| compound | case | theory | remark | potential energy relative to the slab at rest and the projectile at infinity [eV] |
|---|---|---|---|---|
| Si(100)-(2×1), with one Cl on each dimer atom, after 3.4 exchanges per nm² of Cl for F | one impact of a neutral 25 eV Ar atom, incident along the normal, aimed at a point 0.1 Å from the highest Si atom, on a line that passes 0.58 Å from F 1.5 Å above the top and 0.10 Å from Si at the top, slab at 0 K, at the moment of the greatest force on the projectile | PBEsol on r2SCAN geometries | not checked against measurements; one trajectory, not a mean | 8.30 |
| initially bare TiN(100), after 5.6 exchanges per nm² of N for O | one impact of a neutral 25 eV Ar atom, incident along the normal, aimed at a point 0.1 Å from the highest Ti atom, on a line that passes 0.10 Å from Ti 0.2 Å below the top and 1.94 Å from N at the top, slab at 0 K, at the moment of the greatest force on the projectile | PBEsol on r2SCAN geometries | not checked against measurements; one trajectory, not a mean | 14.67 |
| clean (100) surface of tungsten | one impact of a neutral 25 eV He atom, incident along the normal, on a line that passes 1.86 Å from W at the top and 1.91 Å from W at the top, slab at 0 K, at the moment of the greatest force on the projectile | PBEsol on r2SCAN geometries | not checked against measurements; one trajectory, not a mean | 21.78 |
| bare Ge(100), with buckled dimers (p(2×2)) | one impact of a neutral 25 eV Ar atom, incident along the normal, aimed at a point 0.1 Å from the highest Ge atom, on a line that passes 0.10 Å from Ge at the top and 1.87 Å from Ge 1.6 Å below the top, slab at 0 K, at the moment of the greatest force on the projectile | r2SCAN+rVV10 on r2SCAN geometries | not checked against measurements; one trajectory, not a mean | 15.70 |
| reconstructed F-terminated a-SiO$_{2}$ surface | one impact of a neutral 25 eV Xe atom, incident along the normal, on a line that passes 0.56 Å from F 1.4 Å below the top and 0.92 Å from Si 2.3 Å below the top, slab at 0 K, at the moment of the greatest force on the projectile | RPBE on r2SCAN geometries | not checked against measurements; one trajectory, not a mean; a learned potential made the glass | 4.83 |
| restructured variant of non-crystalline Si$_{3}$N$_{4}$ carrying both NH and F | one impact of a neutral 25 eV H atom, incident along the normal, on a line that passes 1.77 Å from H 0.7 Å above the top and 1.30 Å from N at the top, slab at 0 K, at the moment of the greatest force on the projectile | r2SCAN | not checked against measurements; one trajectory, not a mean; a learned potential made the glass | 15.58 |
| O/Mo(110) (2×1), θ = 0.5 ML, threefold-hollow adsorption | one impact of a neutral 25 eV Ar atom, incident along the normal, aimed at a point 0.1 Å from the middle of the widest gap between the top atoms, on a line that passes 1.57 Å from Mo 0.1 Å below the top and 1.60 Å from Mo 0.1 Å below the top, slab at 0 K, at the moment of the greatest force on the projectile | RPBE on r2SCAN geometries | not checked against measurements; one trajectory, not a mean | 14.80 |
| monolayer of WS2 | one impact of a neutral 25 eV Ar atom, incident along the normal, aimed at a point 0.1 Å from the highest atom, which is S, on a line that passes 0.10 Å from S at the top and 1.73 Å from W 1.6 Å below the top, slab at 0 K, at the moment of the greatest force on the projectile | HSE06 on r2SCAN geometries | not checked against measurements; one trajectory, not a mean | 12.87 |